orthorhombic Ba₂LuZrHO₅ (No. 26) | DFT-r2SCAN | V/N: 15.3 Å³/atom
hexagonal Hf₅Tl₂B₈ (No. 187) | DFT-PBEsol | shear modulus μ: 100 GPa | Young's modulus: 253 GPa